Calculated properties

reaction Rh(MeCp)* → Rh* + (MeCp)* on Rh(100) by rev-vdW-DF2 → Rh-C separation at the saddle point for the dissociating bond 3.10 angstrom, magnitude of the imaginary frequency at the transition state in the rigid-slab approximation 41 1/cm, q_Bader(ads) at the TS -0.20 e, zero-point energy correction to the forward activation energy -0.01 eV